| crystal | symmetry | case | method | remark | energy of formation [eV] |
|---|---|---|---|---|---|
| Ba3O9Ta2Ti | P-3m1 | neutral Ti antisite on the Ta site, 45-atom cell, from the pure elements | DFT-r2SCAN | - | -1.55 |
| CHf4N5Zr2 | C2/m | neutral N vacancy defect (site 3 of 3), 36-atom cell, from the pure elements | SevenNet-0 (machine-learned potential) | - | 3.22 |
| Cs4HITe | I4mm | neutral Cs vacancy defect (next to 1 H), 35-atom cell, from the pure elements | r2SCAN+D3(BJ)-ATM | doubtful: it includes the strain energy of another functional's geometry | 2.82 |
| Rb4AuICl2 | P2/m | neutral Au vacancy, 32-atom cell, from the pure elements | DFT-r2SCAN | - | 0.75 |
| Ba4SeTe3 | Cmmm | neutral Te vacancy defect (site 2 of 2), 32-atom cell, from the pure elements | DFT (LDA) | doubtful: it includes the strain energy of another functional's geometry | 4.03 |
| Li2NbO6Ta | Pmm2 | neutral Nb antisite on the Ta site, 40-atom cell, from the pure elements | DFT-r2SCAN | - | 0.71 |
| AlMgPt6 | P4/mmm | neutral Pt vacancy defect (next to 4 Mg and 8 Pt), 32-atom cell, from the pure elements | AM05 | - | 2.15 |
| NbWSi2C4 | P3m1 | neutral W vacancy, 32-atom cell, from the pure elements | AM05 | doubtful: it includes the strain energy of another functional's geometry | 2.49 |
| Ga7InSe7Te | P3m1 | neutral In antisite on the Ga site (site 4 of 7), 48-atom cell, from the pure elements | DFT (LDA) | doubtful: it includes the strain energy of another functional's geometry | 0.00 |
| AgMnS4Ti | Imma | neutral Mn self-interstitial, 28-atom cell, from the pure elements | SevenNet-0 (machine-learned potential) | - | 0.14 |
| S3Zr2 | P-31c | neutral Zr self-interstitial, 40-atom cell, Zr-rich | DFT (LDA) | doubtful: it includes the strain energy of another functional's geometry | -1.46 |
| AlCdCuS3 | Cm | neutral Al antisite on the Cu site, 36-atom cell, from the pure elements | DFT-PBEsol | - | 1.87 |
| Co2GaSc3 | P4/mmm | neutral Sc antisite on the Ga site, 24-atom cell, from the pure elements | DFT-r2SCAN | doubtful | 2.18 |
| Mo3Nb2Ta | Pmma | neutral Ta antisite on the Mo site (site 2 of 3), 24-atom cell, from the pure elements | PET-MAD-S 1.6 (machine-learned potential) | - | -0.10 |
| BaCdOPo | P63mc | neutral Po vacancy, 32-atom cell, from the pure elements | DFT-r2SCAN | - | 2.05 |
| HfSe8SnTa2 | P2/m | neutral Ta vacancy defect, 36-atom cell, from the pure elements | DFT-r2SCAN | doubtful: it includes the strain energy of another functional's geometry | 3.87 |
| Ba3NSn | Pm-3m | neutral N vacancy defect, 40-atom cell, from the pure elements | DFT-PBEsol | - | -0.99 |
| CsLiSeO4 | F-43m | neutral Se vacancy, 56-atom cell, from the pure elements | DFT-PBEsol | doubtful: the cell's symmetry or starting geometry may have kept it from a lower structure | 11.23 |
| Li2RbSbSe4 | I-42m | neutral Sb vacancy defect, 64-atom cell, from the pure elements | DFT-r2SCAN | - | 3.05 |
| Cs4KRbSb2 | P-6m2 | neutral Sb vacancy defect (next to 8 Cs and 3 Rb), 32-atom cell, from the pure elements | DFT-HSE06 | doubtful: it includes the strain energy of another functional's geometry | 2.56 |
| S7Sn4Te | Pm | neutral S antisite on the Sn site (site 1 of 4), 24-atom cell, from the pure elements | PET-OMAD-S (machine-learned potential) | doubtful: it includes the strain energy of another functional's geometry | 2.39 |
| AlSi2Ta5 | I4/mcm | neutral H interstitial defect, 32-atom cell, from the pure elements | MS-PBEl | doubtful: it includes the strain energy of another functional's geometry | -0.37 |
| Fe2O5Zr | Cmcm | neutral O vacancy defect (next to 2 Fe and 2 Zr), 48-atom cell, from the pure elements | DFT-r2SCAN | doubtful: the run may have ended in a false, metastable or unconverged electronic or spin state | 5.58 |
| Ag14AuZn | Amm2 | neutral Zn antisite on the Ag site (site 1 of 7), 32-atom cell, from the pure elements | DFT (LDA) | doubtful: it includes the strain energy of another functional's geometry | -0.03 |